Calculated properties

amorphous phase of In-Ga-Zn-O with 1:4:1 cation stoichiometry, Ga atom (bonded to 6 O at 1.84 to 2.12 Å), defect-free, quenched sample 8 by HSE06 on r2SCAN geometries (remark: such values missed their lab check; a learned potential made the glass) → NQCC C_Q for Ga-71 -27.0 MHz
amorphous In-Ga oxide (In:Ga = 1:5), Ga atom (bonded to 4 O; 3.88 Å from the defect) at an O vacancy holding two H (charge +2; as one H on metal and a hydroxyl; the missing O was bonded to 3 Ga; nearest metals Ga at 1.9 Å, Ga at 1.9 Å, Ga at 3.1 Å, Ga at 3.8 Å and Ga at 3.9 Å) by LAK on r2SCAN geometries (remark: such values missed their lab check; a learned potential made the glass) → NQCC C_Q for Ga-71 22.7 MHz
amorphous Ga2O3, Ga atom (bonded to 4 O at 1.78 to 1.96 Å), defect-free, quenched sample 6 by r2SCAN meta-GGA (remark: such values missed their lab check; a learned potential made the glass) → NQCC C_Q for Ga-71 33.8 MHz, quadrupolar asymmetry parameter ηQ 0.57
amorphous phase of In-Ga-Zn-O with 3:2:1 cation stoichiometry, Ga atom (neighbours O at 1.82, 1.83, 1.84 and 1.93 Å; nearest metal In at 3.10 Å; 2.08 Å from the defect) at an O vacancy (charge +2; the missing O was bonded to 1 In, 1 Ga and 1 Zn; nearest metals Ga at 2.1 Å, Zn at 2.1 Å, In at 2.2 Å, Ga at 3.1 Å and Ga at 3.3 Å) by LAK on r2SCAN geometries (remark: such values missed their lab check; a learned potential made the glass) → NQCC C_Q for Ga-71 28.7 MHz, quadrupolar asymmetry parameter ηQ 0.07